crystal; system; theory; remark; result
wurtzite GaN containing 8.33 at.% yttrium relative to total cations; (0001) epitaxial film, +1% biaxial strain, alloy modeled by one Ga₄₄Y₄N₄₈ SQS; r2SCAN+rVV10; -; "volume per cation site 23.88 Å³; c/a ratio 1.586; mean internal parameter u 0.3825; mean in-plane stress (positive if tensile) 3.7 GPa"
tetragonal (P42/nmc) Hf0.5Zr0.5O2; clamped to the polar phase's (001) plane at +1% biaxial strain, in its own lowest orientation, one quasi-random Hf16Zr16O64 cell; r2SCAN+rVV10; -; "volume per cation site 34.02 Å³; mean in-plane stress (positive if tensile) 4.7 GPa"
O-deficient orthorhombic Pca2_1 HfO₂ with uncompensated vacancies on 3.12% of the O sites; (111) film at -2% biaxial strain, Hf32O62 cell, lowest unconstrained path found for polarization reversal in 32 formula units; r2SCAN+rVV10; -; "volume per cation site (at the transition state) 32.38 Å³; computed band gap (at the transition state) 1.72 eV"
polar Pca2₁ phase of Hf₀.₅Zr₀.₅O₂ with 6.25 cat.% Al and compensating vacancies on 1.56% of O sites; (111) thin film, in-plane biaxial strain +2%, one Hf₁₅Zr₁₅Al₂O₆₃ quasirandom supercell, homogeneous ferroelectric switching with the path passing through the tetragonal polymorph; r2SCAN+rVV10; the tetragonal structure is distorted; "volume per cation site (at the transition state) 33.78 Å³; computed band gap (at the transition state) 4.16 eV"
polar orthorhombic (Pca21) HfO2 with Al on 6.25% of the cation sites and compensating vacancies on 1.56% of the O sites; (001) film at +1% biaxial strain, one quasi-random Hf30Al2O63 cell, lowest unconstrained path found for polarization reversal in 32 formula units; r2SCAN+rVV10; -; "volume per cation site (at the transition state) 33.47 Å³; computed band gap (at the transition state) 4.23 eV"
tetragonal P42/nmc ZrO₂ with Mg substituting 3.12% of the cation sites and charge-compensating vacancies on 1.56% of the O sites; zero external stress, random alloy modelled by one Zr₃₁MgO₆₃ SQS; r2SCAN+rVV10; -; volume per cation site 33.44 Å³
antipolar orthorhombic Pbca Hf₀.₂₅Zr₀.₇₅O₂ with 6.25% uncompensated O vacancies on the O sites; zero external stress, random alloy modelled by one Zr₂₄Hf₈O₆₀ SQS; r2SCAN+rVV10; -; volume per cation site 33.19 Å³
tetragonal P42/nmc Hf₀.₅Zr₀.₅O₂ with Ga substituting 6.25% of the cation sites and charge-compensating vacancies on 1.56% of the O sites; coherent with the (001) plane of the polar phase at -1% biaxial strain, in its own most stable orientation, one SQS supercell (Hf₁₅Zr₁₅Ga₂O₆₃); r2SCAN+rVV10; -; "volume per cation site 32.78 Å³; mean in-plane stress (positive if tensile) -3.3 GPa"
wurtzite Al0.75Sc0.25N with Zn on 2.08% of the cation sites and O on 2.08% of the anion sites; stress-free, one quasi-random Al35Sc12ZnN47O cell; r2SCAN+rVV10; -; "volume per cation site 22.49 Å³; c/a ratio 1.557; mean internal parameter u 0.3898"
w-Al₀.₇₅Sc₀.₂₅N:(Be,O) with Be substituting 4.17% of cations and O substituting 4.17% of anions; no applied stress, one quasirandom Al₃₄Sc₁₂Be₂N₄₆O₂ supercell, single-domain homogeneous reversal by way of the h-BN-type structure; r2SCAN+rVV10; -; "volume per cation site (at the transition state) 21.13 Å³; c/a ratio (at the transition state) 1.275; computed band gap (at the transition state) 2.28 eV"
hexagonal wurtzite Al₀.₆₇Sc₀.₃₃N with 4.17% anion-site As doping; zero external stress, random alloy modelled by one Al₃₂Sc₁₆N₄₆As₂ SQS; r2SCAN+rVV10; -; "volume per cation site 23.77 Å³; c/a ratio 1.544; mean internal parameter u 0.3920"
h-BN-like AlN with 16.7% Sc substitution on the cation sublattice, layers constrained to be planar; +3% biaxial strain relative to the wurtzite phase's (0001) plane, one Al₄₀Sc₈N₄₈ SQS cell; r2SCAN+rVV10; -; "volume per cation site 20.02 Å³; c/a ratio 1.316; mean in-plane stress (positive if tensile) -12.0 GPa"
wurtzite AlN containing 41.7 at.% erbium relative to total cations; stress-free, one Al₂₈Er₂₀N₄₈ SQS, most favourable unconstrained ferroelectric reversal path identified in a cell of 48 f.u.; r2SCAN+rVV10; 4f levels left out; "volume per cation site (at the transition state) 26.26 Å³; c/a ratio (at the transition state) 1.507; computed band gap (at the transition state) 2.78 eV"
tetragonal P42/nmc Hf₀.₅Zr₀.₅O₂ with Ga substituting 12.5% of the cation sites and charge-compensating vacancies on 3.12% of the O sites; coherent with the (111) plane of the polar phase at +2% biaxial strain, in its own most stable orientation, one SQS supercell (Hf₁₄Zr₁₄Ga₄O₆₂); r2SCAN+rVV10; the tetragonal cell is distorted, and is tetragonal only on average; "volume per cation site 33.72 Å³; mean in-plane stress (positive if tensile) 4.2 GPa"
antipolar orthorhombic (Pbca) HfO₂ co-doped with 6.25 cat.% Gd and 6.25 cat.% Ta; zero external stress, random alloy modelled by one Hf₂₈Gd₂Ta₂O₆₄ SQS; r2SCAN+rVV10; -; volume per cation site 33.17 Å³
polar Pca2₁ phase of Hf₀.₅Zr₀.₅O₂ with 6.25 cat.% Sc and compensating vacancies on 1.56% of O sites; (111) epitaxial film, +3% biaxial strain, alloy modeled by one Hf₁₅Zr₁₅Sc₂O₆₃ SQS; r2SCAN+rVV10; -; "volume per cation site 34.60 Å³; mean polar displacement of the anions from their fluorite sites 0.224 Å; mean in-plane stress (positive if tensile) 8.3 GPa"
h-BN-like AlN with 25% Sc substitution on the cation sublattice, layers constrained to be planar; -3% biaxial strain relative to the wurtzite phase's (0001) plane, one Al₃₆Sc₁₂N₄₈ SQS cell; r2SCAN+rVV10; -; "volume per cation site 19.60 Å³; c/a ratio 1.485; mean in-plane stress (positive if tensile) -50.8 GPa"
Ca-Zr co-doped wurtzite AlN with 16.7% Ca and 16.7% Zr on the cation sites; no applied stress, one quasirandom Al₃₂Ca₈Zr₈N₄₈ supercell, single-domain homogeneous reversal by way of the h-BN-type structure; r2SCAN+rVV10; -; "volume per cation site (at the transition state) 23.22 Å³; c/a ratio (at the transition state) 1.279; computed band gap (at the transition state) 1.02 eV"
Hf-doped wurtzite Al₀.₇₅Sc₀.₂₅N with Hf on 6.25% of cation sites and charge-compensating vacancies on 2.08% of cation sites; (0001) epitaxial film, -1% biaxial strain, alloy modeled by one Al₃₂Sc₁₂Hf₃N₄₈ SQS; r2SCAN+rVV10; -; "volume per cation site 22.66 Å³; c/a ratio 1.537; mean internal parameter u 0.3987; mean in-plane stress (positive if tensile) -3.2 GPa"
wurtzite AlN containing 16.7 at.% chromium relative to total cations; zero external stress, random alloy modelled by one Al₄₀Cr₈N₄₈ SQS; r2SCAN+rVV10; -; "volume per cation site 21.10 Å³; c/a ratio 1.573; mean internal parameter u 0.3864; net spin moment of the cell (from a start with parallel spins) 24 μB"
tetragonal (P42/nmc) ZrO2; clamped to the polar phase's (001) plane at -1% biaxial strain, in its own lowest orientation; r2SCAN+rVV10; -; "volume per cation site 33.33 Å³; mean in-plane stress (positive if tensile) -3.0 GPa"
Ca-Ti co-doped wurtzite GaN with 4.17% Ca and 4.17% Ti on the cation sites; no applied stress, one quasirandom Ga₄₄Ca₂Ti₂N₄₈ supercell, single-domain homogeneous reversal by way of the h-BN-type structure; r2SCAN+rVV10; -; "volume per cation site (at the transition state) 22.52 Å³; c/a ratio (at the transition state) 1.398; computed band gap (at the transition state) 1.91 eV"
polar Pca2₁ phase of Hf₀.₅Zr₀.₅O₂ with 3.12 cat.% Mg and compensating vacancies on 1.56% of O sites; (111) film with εxx = εyy = +2% in the film plane, one Zr₁₆Hf₁₅MgO₆₃ SQS supercell, homogeneous reversal via space group Pbcm, O atoms traversing the cation planes; r2SCAN+rVV10; -; "volume per cation site (at the transition state) 33.76 Å³; computed band gap (at the transition state) 3.98 eV"
wurtzite AlN containing 16.7 at.% boron relative to total cations; (0001) epitaxial film, -2% biaxial strain, alloy modeled by one Al₄₀B₈N₄₈ SQS; r2SCAN+rVV10; -; "volume per cation site 18.57 Å³; c/a ratio 1.657; mean internal parameter u 0.3772; mean in-plane stress (positive if tensile) -11.2 GPa"
polar Pca2₁ phase of ZrO₂ with 6.25 cat.% Gd and compensating vacancies on 1.56% of O sites; (001) epitaxial film, 0% biaxial strain, alloy modeled by one Zr₃₀Gd₂O₆₃ SQS; r2SCAN+rVV10; -; "volume per cation site 34.40 Å³; mean polar displacement of the anions from their fluorite sites 0.260 Å; mean in-plane stress (positive if tensile) 0.0 GPa"
Ba-doped antipolar orthorhombic Pbca ZrO₂ with 3.12% Ba on the cation sites and 1.56% charge-compensating O vacancies on the O sites; coherent with the (001) plane of the polar phase at -1% biaxial strain, in its own most stable orientation, one SQS supercell (Zr₃₁BaO₆₃); r2SCAN+rVV10; -; "volume per cation site 33.73 Å³; mean in-plane stress (positive if tensile) -2.9 GPa"
polar Pca2₁ phase of ZrO₂ with 3.12 cat.% Sr and compensating vacancies on 1.56% of O sites; biaxially strained (0%) (001) film, single Zr₃₁SrO₆₃ SQS, coherent polarization reversal by exchange of the polar and nonpolar spacer layers; r2SCAN+rVV10; -; "volume per cation site (at the transition state) 34.24 Å³; computed band gap (at the transition state) 4.17 eV"
polar orthorhombic (Pca21) Hf0.5Zr0.5O2 with Ge on 18.8% of the cation sites; stress-free, one quasi-random Hf13Zr13Ge6O64 cell; r2SCAN+rVV10; the polar phase is strongly distorted; "volume per cation site 33.22 Å³; mean polar displacement of the anions from their fluorite sites 0.155 Å"
La-doped wurtzite ZnO with La on 4.17% of cation sites and charge-compensating vacancies on 2.08% of cation sites; zero external stress, random alloy modelled by one Zn₄₅La₂O₄₈ SQS; r2SCAN+rVV10; -; "volume per cation site 23.74 Å³; c/a ratio 1.618; mean internal parameter u 0.3785"
polar Pca2₁ phase of ZrO₂ with 6.25 cat.% Ce; (001) epitaxial film, -3% biaxial strain, alloy modeled by one Zr₃₀Ce₂O₆₄ SQS, polarization reversal of 32 formula units along the lowest path found without constraints; r2SCAN+rVV10; -; "volume per cation site (at the transition state) 33.02 Å³; computed band gap (at the transition state) 2.45 eV"
wurtzite ZnO containing 25 at.% beryllium relative to total cations; (0001) epitaxial film, -1% biaxial strain, alloy modeled by one Zn₃₆Be₁₂O₄₈ SQS; r2SCAN+rVV10; -; "volume per cation site 20.33 Å³; c/a ratio 1.642; mean internal parameter u 0.3759; mean in-plane stress (positive if tensile) -2.8 GPa"
polar orthorhombic (Pca21) Hf0.5Zr0.5O2 with Sr on 6.25% of the cation sites and compensating vacancies on 3.12% of the O sites; (001) film at 0% biaxial strain, one quasi-random Hf15Zr15Sr2O62 cell; r2SCAN+rVV10; -; "volume per cation site 34.02 Å³; mean polar displacement of the anions from their fluorite sites 0.277 Å; mean in-plane stress (positive if tensile) 0.1 GPa"